First-principles data

| Crystal | Case | Theory | Remark | Band velocity relative to the undoped band's (corrected for the array's band folding, at the Fermi surface) | Spectral weight kept by the unfolded band (at the Fermi surface) [%] | Share of the band on Cl (at the Fermi surface) [%] | Share of the band on the replaced atom before doping (at the Fermi surface) [%] |
|---|---|---|---|---|---|---|---|
| CdTe (F-43m) with Cl on 3.12% of the Te sites (4.5×10²⁰ cm⁻³) | periodic array of neutral dopants, at the undoped r2SCAN+rVV10 lattice, no spin-orbit coupling | HSE06 on r²SCAN geometries | not checked against measurements | 0.96 | 78 | 3.2 | 1.7 |